DFT results

Formula	Symmetry	Functional	Static permittivity behind the polarons	Mean energy of the longitudinal polar phonons [meV]
monoclinic barium indium phosphide Ba3In2P4	#15	r²SCAN+rVV10	18.2	27